ZrSnS₂Se₂ (Pmn2₁), nanosheet, number of layers: 2 by HSE06+D3(BJ) -> electron affinity 6.02 eV
KNaPdSe2 (Cmc21), (110) surface, 7.1 Å film by PBEsol -> electron affinity 3.23 eV
(101)-oriented BaGd₂PdO₅ surface (P4/mbm), film 4.4 angstroms in thickness by r2SCAN -> electron affinity 2.81 eV
FrLiMgTe2 (I-4m2), (100) surface, 6.9 Å film by PBEsol (remark: doubtful: the cells may differ in a second way, such as a distortion that only some of them made, so their differences needn't come from the stated change) -> electron affinity 3.05 eV
In₄S₂Se₃Te (Pm), nanosheet, number of layers: 2 by r2SCAN+D4 (remark: doubtful) -> electron affinity 5.93 eV
MgBiS₂Br, thin (100)-oriented layer, thickness: approx. 13 Å, indexing: ordered cell, substitution: Sb for outermost Bi by HSE06 -> electron affinity 4.22 eV
(110)-oriented Cs₂MnBr₆ surface (Fm-3m), film 11.2 angstroms in thickness by r2SCAN -> electron affinity 5.87 eV
Mo₃S₅Te, P_{S} (site 3 of 5) in a sheet, 1 out of 15 by r2SCAN+D3(BJ) (remark: doubtful) -> electron affinity 5.13 eV
(11-20)-oriented CuInO₃ surface (R3m), film 5.1 angstroms in thickness by HSE06 -> electron affinity 5.27 eV
MgSnN2 (Pna21), (100) surface, 5.9 Å film by r2SCAN -> electron affinity 4.29 eV
ZnAs₂F₁₂ (P-1), nanosheet, 1L by r2SCAN+D3(BJ) -> electron affinity 5.65 eV
Bi₂STeI₂, neutral S_{Te} in a sheet, periodic cell with 36 atoms by r2SCAN+D4 (remark: doubtful) -> electron affinity 4.65 eV